DFT results

| Formula | Space group | Theory | Result |
|---|---|---|---|
| NdMnSi | P4/nmm | r²SCAN | mean Bader charge on neodymium atoms 1.23 e; mean Bader charge on manganese atoms 0.35 e; mean Bader charge on silicon atoms -1.58 e |
| TaAt$_{4}$ | C2/m | r2SCAN+rVV10 | mean Bader charge on tantalum atoms 1.42 e; mean Bader charge on astatine atoms -0.35 e |
| Ta$_{9}$NbSeS$_{3}$ | P4mm | r2SCAN+rVV10 | mean Bader charge on tantalum atoms 0.40 e; mean Bader charge on niobium atoms 0.85 e; mean Bader charge on selenium atoms -0.95 e; mean Bader charge on sulfur atoms -1.16 e |
| Rb$_{2}$KInCl$_{6}$ | P2$_{1}$/c | r2SCAN+rVV10 | mean Bader charge on rubidium atoms 0.88 e; mean Bader charge on potassium atoms 0.85 e; mean Bader charge on indium atoms 1.76 e; mean Bader charge on chlorine atoms -0.73 e |
| Ba$_{3}$Ga$_{2}$Ge$_{2}$ | C2/m | r²SCAN | mean Bader charge on barium atoms 1.18 e; mean Bader charge on gallium atoms -0.59 e; mean Bader charge on germanium atoms -1.18 e |
| C15H13BrO4 | P-1 | r2SCAN+rVV10 | mean Bader charge on carbon atoms 0.27 e; mean Bader charge on hydrogen atoms 0.07 e; mean Bader charge on oxygen atoms -1.20 e; mean Bader charge on bromine atoms -0.10 e |
| MgTiCuIn | P4mm | r²SCAN | mean Bader charge on magnesium atoms 1.52 e; mean Bader charge on titanium atoms 1.10 e; mean Bader charge on copper atoms -1.61 e; mean Bader charge on indium atoms -1.01 e |
| Sc$_{3}$Mn$_{3}$Al$_{7}$Si$_{5}$ | P6$_{3}$/mmc | r²SCAN | mean Bader charge on scandium atoms 1.48 e; mean Bader charge on manganese atoms -1.24 e; mean Bader charge on aluminum atoms 0.75 e; mean Bader charge on silicon atoms -1.19 e |
| MgIr$_{2}$Ga | P4/mmm | r²SCAN | mean Bader charge on magnesium atoms 1.63 e; mean Bader charge on iridium atoms -1.19 e; mean Bader charge on gallium atoms 0.76 e |
| Ac$_{3}$Ni$_{2}$ScO$_{9}$ | P-3m1 | r2SCAN+U | mean Bader charge on nickel atoms 1.44 e; mean Bader charge on scandium atoms 2.02 e; mean Bader charge on actinium atoms 2.28 e; mean Bader charge on oxygen atoms -1.30 e |
| LaZrIr$_{2}$Zn | I-4m2 | r²SCAN | mean Bader charge on lanthanum atoms 1.57 e; mean Bader charge on zirconium atoms 1.56 e; mean Bader charge on iridium atoms -1.60 e; mean Bader charge on zinc atoms 0.07 e |
| Nd$_{2}$(C$_{2}$O$_{4}$)$_{3}$·6H$_{2}$O | P-1 | r2SCAN+rVV10 | mean Bader charge on neodymium atoms 2.35 e; mean Bader charge on hydrogen atoms 0.64 e; mean Bader charge on carbon atoms 1.76 e; mean Bader charge on oxygen atoms -1.27 e |
| MgPd$_{3}$Ga$_{2}$ | P4/mmm | r²SCAN | mean Bader charge on magnesium atoms 1.59 e; mean Bader charge on palladium atoms -0.91 e; mean Bader charge on gallium atoms 0.58 e |
| LaAlO$_{3}$ | P-1 | r²SCAN | mean Bader charge on lanthanum atoms 2.19 e; mean Bader charge on aluminum atoms 2.56 e; mean Bader charge on oxygen atoms -1.58 e |
| Sc3Sn7 | Cmmm | r²SCAN | mean Bader charge on scandium atoms 1.42 e; mean Bader charge on tin atoms -0.61 e |
| Ba2ZnSi2O7 | C2/c | r²SCAN | mean Bader charge on barium atoms 1.65 e; mean Bader charge on zinc atoms 1.34 e; mean Bader charge on silicon atoms 3.30 e; mean Bader charge on oxygen atoms -1.61 e |